Calculated properties

We ran r2SCAN meta-GGA on AlIr2USi in P4/nmm and found that its site magnetic moment (max.) is 2.18 μ_B, its saturation magnetization is 0.00 T, its absolute value of the spin polarization at E_F is 0.0 % and its energy of the lowest non-ferromagnetic order relative to the ferromagnetic state is -161.7 meV per magnetic atom.

When VBe2N3 in Cmc2_1 is calculated with r2SCAN meta-GGA, the ΔE_f is -1.09 eV atom⁻¹.

We ran DFT (PBE) on InNdF6 in Imma (remark: 4f moments left out) and found that its net spin moment is 0.00 Bohr magnetons per atom.

We ran r²SCAN+U on CoInF6 in P-1 and found that its ρ is 4.57 g/cm3 and its E_compound − E_competing phases is 9 meV per atom.

We ran DFT (PBE) on AuCuF5 in P-1 and found that its ΔE_f is -1.25 eV atom⁻¹.

When Mg2Zn5Te7 in I-4m2 is calculated with r2SCAN meta-GGA, the average volume per atom is 30.0 Å3/atom.

We ran r²SCAN+rVV10 on Ta2In2SrO7 in C2/m and found that its ρ is 7.64 g/cm3 and its cohesive energy per atom is 6.31 eV atom⁻¹.

We ran r²SCAN+U on CoLi4F7 in F-43m and found that its site magnetic moment (max.) is 3.19 μ_B, its saturation magnetization is 0.00 T and its energy of the lowest non-ferromagnetic order relative to the ferromagnetic state is -2 meV per magnetic atom.

When MoWO6 in Pca2_1 is calculated with r²SCAN+U, the average volume per atom is 13.5 Å3/atom.

When YLuO2Cl2 in Pmmn is calculated with r2SCAN meta-GGA, the ρ is 5.27 g/cm3, the E_compound − E_competing phases is 65 meV per atom and the cohesive energy per atom is 6.11 eV atom⁻¹.

When cristobalite-type phosphorus oxynitride in I2_12_12_1 is calculated with DFT (PBE), the average volume per atom is 13.0 Å3/atom.

When Co8O17P4Cl3 in P1 is calculated with HSE06 hybrid DFT, the calculated direct gap E_g^dir is 2.67 eV and the ρ is 3.97 g/cm3.